Computed values

We ran CHGNet 0.3.0 (machine-learned potential) on CoPdAgIn (Pmmm, #47) (sheared by +1.5% between the [001] and [010] axes) (remark: doubtful: it relaxed to a cell whose proportions differ from the given one's by over 8%; without LO-TO splitting) and found that its highest phonon wavenumber at q = 0 (without LO–TO splitting) is 202 1/cm.
We ran PET-MAD-S 1.6 (machine-learned potential) on Mg3Hf4Zr2 (P-1, #2) (at 2 GPa) (remark: without LO-TO splitting) and found that its highest phonon wavenumber at q = 0 (without LO–TO splitting) is 240 1/cm.